DFT results

gas-phase reaction RuO4 + SiH3NHSiH3 → RuO3(N(SiH3)2)(OH), second reactant: a molecular model of an imide bridge; surface modeled: silicon nitride; transition-state theory with Eckart tunneling on PW6B95-D3(BJ)//ωB97X-D3(BJ) (remark: not checked against measurements; spin-contaminated; part of the path wasn't followed, so the barrier may be higher); log10 of the rate constant in cm³ molecule⁻¹ s⁻¹ (100 °C, high-pressure limit): -32.4; log10 of the rate constant in cm³ molecule⁻¹ s⁻¹ (200 °C, high-pressure limit): -28.7; log10 of the rate constant in cm³ molecule⁻¹ s⁻¹ (300 °C, high-pressure limit): -26.2; log10 of the rate constant in cm³ molecule⁻¹ s⁻¹ (400 °C, high-pressure limit): -24.4
the gas-phase abstraction Ru(EtCp)2 + OH → Ru(cyclo[C(CHCH3)CHCHCHCH])(EtCp) + H2O; transition-state theory with Eckart tunneling on r²SCAN-D4//ωB97X-D3(BJ) (remark: not checked against measurements; overstated, as the saddle lies below the reactants); log10 of the rate constant in cm³ molecule⁻¹ s⁻¹ (100 °C, high-pressure limit): -9.3; log10 of the rate constant in cm³ molecule⁻¹ s⁻¹ (200 °C, high-pressure limit): -9.3; log10 of the rate constant in cm³ molecule⁻¹ s⁻¹ (300 °C, high-pressure limit): -9.6; log10 of the rate constant in cm³ molecule⁻¹ s⁻¹ (400 °C, high-pressure limit): -9.9
silyl-transfer reaction NbI$_{5}$ + SiH$_{4}$ → Nb(SiH$_{3}$)I$_{4}$ + HI in the gas phase; transition-state theory with Eckart tunneling on PBE0-D3(BJ)//ωB97X-D3(BJ) (remark: not checked against measurements); log10 of the rate constant in cm³ molecule⁻¹ s⁻¹ (100 °C, high-pressure limit): -24.7; log10 of the rate constant in cm³ molecule⁻¹ s⁻¹ (200 °C, high-pressure limit): -22.3; log10 of the rate constant in cm³ molecule⁻¹ s⁻¹ (300 °C, high-pressure limit): -20.8; log10 of the rate constant in cm³ molecule⁻¹ s⁻¹ (400 °C, high-pressure limit): -19.6
the gas-phase abstraction SiH3CH3 + OH → SiH3CH2 + H2O; transition-state theory with Eckart tunneling on PW6B95-D3(BJ)//ωB97X-D3(BJ); log10 of the rate constant in cm³ molecule⁻¹ s⁻¹ (100 °C, high-pressure limit): -11.3; log10 of the rate constant in cm³ molecule⁻¹ s⁻¹ (200 °C, high-pressure limit): -11.3; log10 of the rate constant in cm³ molecule⁻¹ s⁻¹ (300 °C, high-pressure limit): -11.3; log10 of the rate constant in cm³ molecule⁻¹ s⁻¹ (400 °C, high-pressure limit): -11.3
the gas-phase protolysis SiCl(CH3)3 + CH3OH → Si(CH3)3(OCH3) + HCl; transition-state theory with Eckart tunneling on PBE0-D3(BJ)//ωB97X-D3(BJ) (remark: the same calculation in ωB97M-V missed its lab check on rates); log10 of the rate constant in cm³ molecule⁻¹ s⁻¹ (100 °C, high-pressure limit): -28.1; log10 of the rate constant in cm³ molecule⁻¹ s⁻¹ (200 °C, high-pressure limit): -25.2; log10 of the rate constant in cm³ molecule⁻¹ s⁻¹ (300 °C, high-pressure limit): -23.3; log10 of the rate constant in cm³ molecule⁻¹ s⁻¹ (400 °C, high-pressure limit): -22.0
gas-phase reaction MoOCl4 + Si(OH)(OSiH3)3 → MoO(OH)Cl3 + SiCl(OSiH3)3, second reactant: a molecular model of a lone silanol; surface modeled: silica; transition-state theory with Eckart tunneling on r²SCAN-D4//ωB97X-D3(BJ) (remark: not checked against measurements); log10 of the rate constant in cm³ molecule⁻¹ s⁻¹ (100 °C, high-pressure limit): -25.9; log10 of the rate constant in cm³ molecule⁻¹ s⁻¹ (200 °C, high-pressure limit): -24.1; log10 of the rate constant in cm³ molecule⁻¹ s⁻¹ (300 °C, high-pressure limit): -22.9; log10 of the rate constant in cm³ molecule⁻¹ s⁻¹ (400 °C, high-pressure limit): -22.0
gas-phase reaction H2O + SiH(NH2)3 → H2 + Si(OH)(NH2)3, second reactant: a molecular model of a hydride on nitride; surface modeled: silicon nitride; transition-state theory with Eckart tunneling on PBE0-D3(BJ)//ωB97X-D3(BJ) (remark: not checked against measurements); log10 of the rate constant in cm³ molecule⁻¹ s⁻¹ (100 °C, high-pressure limit): -29.9; log10 of the rate constant in cm³ molecule⁻¹ s⁻¹ (200 °C, high-pressure limit): -26.6; log10 of the rate constant in cm³ molecule⁻¹ s⁻¹ (300 °C, high-pressure limit): -24.3; log10 of the rate constant in cm³ molecule⁻¹ s⁻¹ (400 °C, high-pressure limit): -22.8
WOCl$_{4}$ + SiH$_{2}$I$_{2}$ → WOCl$_{3}$I + SiH$_{2}$ClI (gas-phase ligand exchange); transition-state theory with Eckart tunneling on ωB97M-V//ωB97X-D3(BJ) (remark: not checked against measurements); log10 of the rate constant in cm³ molecule⁻¹ s⁻¹ (100 °C, high-pressure limit): -26.6; log10 of the rate constant in cm³ molecule⁻¹ s⁻¹ (200 °C, high-pressure limit): -24.2; log10 of the rate constant in cm³ molecule⁻¹ s⁻¹ (300 °C, high-pressure limit): -22.7; log10 of the rate constant in cm³ molecule⁻¹ s⁻¹ (400 °C, high-pressure limit): -21.5
gas-phase reaction MoOCl4 + cyclo[CH2SiH2CH2SiH2] → MoO(CH2SiH2CH2SiH2Cl)Cl3, second reactant: a molecular model of a carbosilane ring of two Si; surface modeled: a low-k organosilicate; transition-state theory with Eckart tunneling on r²SCAN-D4//ωB97X-D3(BJ) (ωB97X-V for some structures) (remark: not checked against measurements); log10 of the rate constant in cm³ molecule⁻¹ s⁻¹ (100 °C, high-pressure limit): -31.0; log10 of the rate constant in cm³ molecule⁻¹ s⁻¹ (200 °C, high-pressure limit): -27.6; log10 of the rate constant in cm³ molecule⁻¹ s⁻¹ (300 °C, high-pressure limit): -25.4; log10 of the rate constant in cm³ molecule⁻¹ s⁻¹ (400 °C, high-pressure limit): -23.8
gas-phase silylation MoO2(acac)2 + SiH4 → MoO2(SiH3)(acac) + Hacac, Hacac: acetylacetone (enol), acac: acetylacetonate; transition-state theory with Eckart tunneling on PBE0-D3(BJ)//ωB97X-D3(BJ) (ωB97X-V for some structures) (remark: not checked against measurements); log10 of the rate constant in cm³ molecule⁻¹ s⁻¹ (100 °C, high-pressure limit): -38.2; log10 of the rate constant in cm³ molecule⁻¹ s⁻¹ (200 °C, high-pressure limit): -33.0; log10 of the rate constant in cm³ molecule⁻¹ s⁻¹ (300 °C, high-pressure limit): -29.5; log10 of the rate constant in cm³ molecule⁻¹ s⁻¹ (400 °C, high-pressure limit): -27.1
the gas-phase oxidative addition W(CO)5 + H2O → WH(OH)(CO)5; transition-state theory with Eckart tunneling on PW6B95-D3(BJ)//ωB97X-D3(BJ) (remark: the same calculation in ωB97M-V missed its lab check on rates; may be far slower at low pressure); log10 of the rate constant in cm³ molecule⁻¹ s⁻¹ (100 °C, high-pressure limit): -25.1; log10 of the rate constant in cm³ molecule⁻¹ s⁻¹ (200 °C, high-pressure limit): -22.5; log10 of the rate constant in cm³ molecule⁻¹ s⁻¹ (300 °C, high-pressure limit): -20.8; log10 of the rate constant in cm³ molecule⁻¹ s⁻¹ (400 °C, high-pressure limit): -19.5
gas-phase reaction CoCp(CO)2 + Si(OH)4 → Co(OSi(OH)3)(CO)2 + CpH, second reactant: a molecular model of a silanol, in a model with no Si-H; surface modeled: silica; transition-state theory with Eckart tunneling on r²SCAN-D4//ωB97X-D3(BJ) (remark: not checked against measurements; needs a change of spin, so may be far slower); log10 of the rate constant in cm³ molecule⁻¹ s⁻¹ (100 °C, triplet path, high-pressure limit): -30.3; log10 of the rate constant in cm³ molecule⁻¹ s⁻¹ (200 °C, triplet path, high-pressure limit): -26.9; log10 of the rate constant in cm³ molecule⁻¹ s⁻¹ (300 °C, triplet path, high-pressure limit): -24.6; log10 of the rate constant in cm³ molecule⁻¹ s⁻¹ (400 °C, triplet path, high-pressure limit): -23.0
gas-phase reaction Hf(CH3O)3Cp + C6H5OH → Hf(OC6H5)(CH3O)2Cp + CH3OH, second reactant: a molecular model of a phenolic hydroxyl; surface modeled: an oxidised carbon mask, or a resist; transition-state theory with Eckart tunneling on PBE0-D3(BJ)//ωB97X-D3(BJ) (remark: not checked against measurements; overstated, as the saddle lies below the reactants); log10 of the rate constant in cm³ molecule⁻¹ s⁻¹ (100 °C, high-pressure limit): -14.2; log10 of the rate constant in cm³ molecule⁻¹ s⁻¹ (200 °C, high-pressure limit): -14.7; log10 of the rate constant in cm³ molecule⁻¹ s⁻¹ (300 °C, high-pressure limit): -15.1; log10 of the rate constant in cm³ molecule⁻¹ s⁻¹ (400 °C, high-pressure limit): -15.3
MoO$_{2}$Cl$_{2}$ + AlH(CH$_{3}$)$_{2}$ → MoH(O)$_{2}$Cl + Al(CH$_{3}$)$_{2}$Cl (gas-phase ligand exchange); transition-state theory with Eckart tunneling on PW6B95-D3(BJ)//ωB97X-D3(BJ) (remark: not checked against measurements; in ωB97M-V at 300 °C it's limited by collisions, so only an upper bound; overstated, as the saddle lies below the reactants); log10 of the rate constant in cm³ molecule⁻¹ s⁻¹ (100 °C, high-pressure limit): -9.5; log10 of the rate constant in cm³ molecule⁻¹ s⁻¹ (200 °C, high-pressure limit): -9.4; log10 of the rate constant in cm³ molecule⁻¹ s⁻¹ (300 °C, high-pressure limit): -9.4; log10 of the rate constant in cm³ molecule⁻¹ s⁻¹ (400 °C, high-pressure limit): -9.4
gas-phase reaction between In(CH$_{3}$)$_{3}$ and CH$_{3}$ yielding In(CH$_{2}$)(CH$_{3}$)$_{2}$ and CH$_{4}$ by abstraction; transition-state theory with Eckart tunneling on CCSD(T)//ωB97X-D3(BJ) (remark: this method's rates of abstraction were about tenfold off measurements; its basis overbinds saddles with such heavy atoms, so the barrier is probably too low); log10 of the rate constant in cm³ molecule⁻¹ s⁻¹ (100 °C, high-pressure limit): -19.3; log10 of the rate constant in cm³ molecule⁻¹ s⁻¹ (200 °C, high-pressure limit): -18.1; log10 of the rate constant in cm³ molecule⁻¹ s⁻¹ (300 °C, high-pressure limit): -17.3; log10 of the rate constant in cm³ molecule⁻¹ s⁻¹ (400 °C, high-pressure limit): -16.6
gas-phase reaction between Al(CH$_{3}$)$_{3}$ and atomic H yielding Al(CH$_{2}$)(CH$_{3}$)$_{2}$ and H$_{2}$ by abstraction; transition-state theory with Eckart tunneling on CCSD(T)//ωB97X-D3(BJ) (remark: this method's rates of abstraction were about tenfold off measurements); log10 of the rate constant in cm³ molecule⁻¹ s⁻¹ (100 °C, high-pressure limit): -13.9; log10 of the rate constant in cm³ molecule⁻¹ s⁻¹ (200 °C, high-pressure limit): -13.2; log10 of the rate constant in cm³ molecule⁻¹ s⁻¹ (300 °C, high-pressure limit): -12.6; log10 of the rate constant in cm³ molecule⁻¹ s⁻¹ (400 °C, high-pressure limit): -12.2
the gas-phase reaction MoOF4 + Si(CH3)(OSiH3)3 → Mo(OSi(OSiH3)3)(CH3)F4, second reactant: a molecular model of a methyl; surface modeled: a low-k organosilicate; transition-state theory with Eckart tunneling on PW6B95-D3(BJ)//ωB97X-D3(BJ) (remark: not checked against measurements); log10 of the rate constant in cm³ molecule⁻¹ s⁻¹ (100 °C, high-pressure limit): -43.7; log10 of the rate constant in cm³ molecule⁻¹ s⁻¹ (200 °C, high-pressure limit): -37.9; log10 of the rate constant in cm³ molecule⁻¹ s⁻¹ (300 °C, high-pressure limit): -34.1; log10 of the rate constant in cm³ molecule⁻¹ s⁻¹ (400 °C, high-pressure limit): -31.3
the gas-phase reaction Al(CH3)3 + SiH(OSiH3)3 → Al(Si(OSiH3)3)(CH3)2 + CH4, second reactant: a molecular model of a hydride; surface modeled: silica; transition-state theory with Eckart tunneling on PW6B95-D3(BJ)//ωB97X-D3(BJ) (remark: not checked against measurements); log10 of the rate constant in cm³ molecule⁻¹ s⁻¹ (100 °C, high-pressure limit): -33.0; log10 of the rate constant in cm³ molecule⁻¹ s⁻¹ (200 °C, high-pressure limit): -29.2; log10 of the rate constant in cm³ molecule⁻¹ s⁻¹ (300 °C, high-pressure limit): -26.7; log10 of the rate constant in cm³ molecule⁻¹ s⁻¹ (400 °C, high-pressure limit): -24.8
metathesis reaction SiCl(CH3)3 + AlCl3 → SiCl2(CH3)2 + Al(CH3)Cl2 in the gas phase; transition-state theory with Eckart tunneling on PW6B95-D3(BJ)//ωB97X-D3(BJ) (remark: not checked against measurements); log10 of the rate constant in cm³ molecule⁻¹ s⁻¹ (100 °C, high-pressure limit): -31.9; log10 of the rate constant in cm³ molecule⁻¹ s⁻¹ (200 °C, high-pressure limit): -28.3; log10 of the rate constant in cm³ molecule⁻¹ s⁻¹ (300 °C, high-pressure limit): -26.0; log10 of the rate constant in cm³ molecule⁻¹ s⁻¹ (400 °C, high-pressure limit): -24.4
the gas-phase silylation Ta(CH3)3Cl2 + SiH4 → Ta(SiH3)(CH3)3Cl + HCl; transition-state theory with Eckart tunneling on PBE0-D3(BJ)//ωB97X-D3(BJ) (remark: not checked against measurements); log10 of the rate constant in cm³ molecule⁻¹ s⁻¹ (100 °C, high-pressure limit): -37.4; log10 of the rate constant in cm³ molecule⁻¹ s⁻¹ (200 °C, high-pressure limit): -32.1; log10 of the rate constant in cm³ molecule⁻¹ s⁻¹ (300 °C, high-pressure limit): -28.6; log10 of the rate constant in cm³ molecule⁻¹ s⁻¹ (400 °C, high-pressure limit): -26.1
gas-phase oxidative addition IrCp(CO) + H2O → IrHCp(OH)(CO); transition-state theory with Eckart tunneling on CCSD(T)//ωB97X-D3(BJ) (remark: the same calculation in ωB97M-V missed its lab check on rates; needs a change of spin, so may be far slower; overstated, as the saddle lies below the reactants; may be far slower at low pressure; strong spin-orbit coupling is left out; its basis overbinds saddles with such heavy atoms, so the barrier is probably too low); log10 of the rate constant in cm³ molecule⁻¹ s⁻¹ (100 °C, singlet path, high-pressure limit): -9.5; log10 of the rate constant in cm³ molecule⁻¹ s⁻¹ (200 °C, singlet path, high-pressure limit): -10.2; log10 of the rate constant in cm³ molecule⁻¹ s⁻¹ (300 °C, singlet path, high-pressure limit): -10.8; log10 of the rate constant in cm³ molecule⁻¹ s⁻¹ (400 °C, singlet path, high-pressure limit): -11.2
gas-phase ligand exchange Cu(dmap)2 + AlH3 → CuH(dmap) + AlH2(dmap), dmap: 1-dimethylamino-2-propoxide; transition-state theory with Eckart tunneling on PBE0-D3(BJ)//ωB97X-D3(BJ) (remark: not checked against measurements; in ωB97M-V at 300 °C it's limited by collisions, so only an upper bound; overstated, as the saddle lies below the reactants; the pair may be trapped as a complex); log10 of the rate constant in cm³ molecule⁻¹ s⁻¹ (100 °C, high-pressure limit): -9.4; log10 of the rate constant in cm³ molecule⁻¹ s⁻¹ (200 °C, high-pressure limit): -9.3; log10 of the rate constant in cm³ molecule⁻¹ s⁻¹ (300 °C, high-pressure limit): -9.3; log10 of the rate constant in cm³ molecule⁻¹ s⁻¹ (400 °C, high-pressure limit): -9.2
TiBr$_{4}$ + N$_{2}$H$_{4}$ → Ti(NH$_{2}$NH)Br$_{3}$ + HBr (gas-phase protonolysis); transition-state theory with Eckart tunneling on PBE0-D3(BJ)//ωB97X-D3(BJ) (remark: the same calculation in ωB97M-V missed its lab check on rates; one step's saddle wasn't found in DFT); log10 of the rate constant in cm³ molecule⁻¹ s⁻¹ (100 °C, high-pressure limit): -11.2; log10 of the rate constant in cm³ molecule⁻¹ s⁻¹ (200 °C, high-pressure limit): -11.7; log10 of the rate constant in cm³ molecule⁻¹ s⁻¹ (300 °C, high-pressure limit): -12.1; log10 of the rate constant in cm³ molecule⁻¹ s⁻¹ (400 °C, high-pressure limit): -12.3
the gas-phase oxidative addition Ir(CH2CHCH2)(CO)3 + SiH2Cl2 → Ir(CH2CHCH2)(SiH2Cl)Cl(CO)3; transition-state theory with Eckart tunneling on r²SCAN-D4//ωB97X-D3(BJ) (remark: the same calculation in ωB97M-V missed its lab check on rates; may be far slower at low pressure); log10 of the rate constant in cm³ molecule⁻¹ s⁻¹ (100 °C, high-pressure limit): -31.3; log10 of the rate constant in cm³ molecule⁻¹ s⁻¹ (200 °C, high-pressure limit): -27.8; log10 of the rate constant in cm³ molecule⁻¹ s⁻¹ (300 °C, high-pressure limit): -25.6; log10 of the rate constant in cm³ molecule⁻¹ s⁻¹ (400 °C, high-pressure limit): -24.0